Computed values

Compound, Space group, Method, Largest coupling of a longitudinal thickness vibration [%], Largest longitudinal piezoelectric strain coefficient [pC/N], Largest longitudinal piezoelectric stress coefficient [C/m²], "Largest transverse coefficient e31,f of a clamped film [C/m²]", Largest longitudinal piezoelectric voltage coefficient [mV m/N], "Largest harvesting figure e31,f²/ε [GPa]"
O2 Si1, Fdd2, r2SCAN, 0.7, 2.0, 0.13, 0.15, 53.0, 0.6